r2SCAN+rVV10 predicts that a C atom (in C5H5; bonded to H and 2 C, and to Cu of the surface; one of 4 alike) of reacted MgCp2 (split into C5H5Mg (on Cu) and C5H5 (on Cu)) on clean (100) surface of copper (0.99 nm⁻² coverage) (remark: other products may be lower) has a C-H bond distance of 1.08 Å, a min. C-C bond distance of 1.42 Å, a max. C-C bond distance of 1.43 Å, a r(C_ads–Cu_surf) of 2.21 Å and a vertical offset Δz from the highest non-H atom of the pre-adsorption surface of 2.2 Å.
r2SCAN+rVV10 predicts that a C atom (in a molecule with no bond to the surface; bonded to 3 H and O; one of 3 alike) of intact adsorbed B(OMe)3 on α-cristobalite SiO$_{2}$ (101) with silanol number α$_{OH}$ = 4.9 nm⁻² (single silanols) (0.61 nm⁻² coverage) has a C-H bond distance of 1.09 Å, a C-O bond distance of 1.44 Å and a vertical offset Δz from the highest non-H atom of the pre-adsorption surface of 1.2 Å.
r2SCAN+rVV10 predicts that a C atom (bonded to 3 H and C) of intact adsorbed EtOH on bare 4H-SiC(11$\bar{2}$0) (0.93 nm⁻² coverage) (remark: at best metastable, as a reacted form is lower) has a C-H bond distance of 1.09 Å, a d(C–C) of 1.50 Å and a vertical offset Δz from the highest non-H atom of the pre-adsorption surface of 3.4 Å.
r2SCAN+rVV10 gives a C atom (bonded to 3 H and Si; C-Si 1.85 Å; one of 5 alike) of intact adsorbed SiMe3(NHSiMe3) on adsorbate-free β-Si$_{3}$N$_{4}$(0001) (0.67 nm⁻² coverage) (remark: the surface is metastable, as it has a lower form; at best metastable, as a reacted form is lower) a C-H bond distance of 1.09 Å and a vertical offset Δz from the highest non-H atom of the pre-adsorption surface of 3.2 Å.
r2SCAN+rVV10 gives a C atom (bonded to H, C and N, and to Ni of the surface) of intact adsorbed pyrrole on bare Pnma-NiSi(010) (shortest cell edge along b) (0.89 nm⁻² coverage) (remark: the thin slab distorts; the surface is metastable, as it has a lower form) a C-H bond distance of 1.08 Å, a d(C–C) of 1.38 Å, a C-N bond distance of 1.48 Å, a r(C_ads–Ni_surf) of 2.05 Å and a vertical offset Δz from the highest non-H atom of the pre-adsorption surface of 2.1 Å.
r2SCAN+rVV10 predicts that a C atom (bonded to 3 H and Si; one of 3 alike) of intact adsorbed SiMe3Cl on bare Si0.5Ge0.5(100), with buckled dimers (p(2×2)) (coverage 0.82 per nm²) (remark: one random arrangement of the alloy; at best metastable, as a reacted form is lower) has a C-H bond distance of 1.09 Å, a C-Si bond distance of 1.85 Å and a vertical offset Δz from the highest non-H atom of the pre-adsorption surface of 3.0 Å.
r2SCAN+rVV10 gives a C atom (in C4H10Al; bonded to 3 H and C; one of 2 alike) of reacted AlEt3 (split into C4H10AlF (with F from the slab, on F) and C2H5 (on Si)) on F-terminated Si(100)-(2×1) (one F per dimer atom) (0.85 nm⁻² coverage) (remark: other products may be lower) a C-H bond distance of 1.09 Å, a d(C–C) of 1.54 Å and a vertical offset Δz from the highest non-H atom of the pre-adsorption surface of 2.2 Å.
r2SCAN+rVV10 gives a C atom (in C9H21O3Ti; bonded to 3 H and C; one of 6 alike) of reacted Ti(OiPr)4 (split into C9H21O3Ti (on Mo and O) and C3H7O (on Mo)) on Mo(110)-(2×1) with 0.5 ML of O in threefold hollow sites (0.55 nm⁻² coverage) (remark: other products may be lower) a C-H bond distance of 1.09 Å, a d(C–C) of 1.51 Å and a vertical offset Δz from the highest non-H atom of the pre-adsorption surface of 2.8 Å.
r2SCAN+rVV10 predicts that a C atom (in C4H10AlO; bonded to 3 H and C; one of 2 alike) of the adsorbed product of the step N-H* + AlMe2(OiPr) → N-AlMe(OiPr)* + CH4 on NH-terminated TiN(111) (1 ML of NH on the sites of the next N layer) (1.08 nm⁻² coverage) (remark: an idealized termination; the product may have lower forms) has a C-H bond distance of 1.09 Å, a d(C–C) of 1.52 Å and a vertical offset Δz from the highest non-H atom of the pre-adsorption surface of 3.9 Å.
r2SCAN+rVV10 predicts that a C atom (in C10H10ClHf; bonded to H, 2 C and Hf; one of 10 alike) of reacted HfCp2Cl2 (split into C10H10ClHf (on O) and Cl (on Zr)) on hydroxylated monoclinic ZrO$_{2}$($\bar{1}$11) surface (4.5 bridging OH/nm²) (0.75 nm⁻² coverage) (remark: other products may be lower) has a C-H bond distance of 1.08 Å, a d(C–C) of 1.41 Å, a C-Hf bond distance of 2.54 Å and a vertical offset Δz from the highest non-H atom of the pre-adsorption surface of 2.8 Å.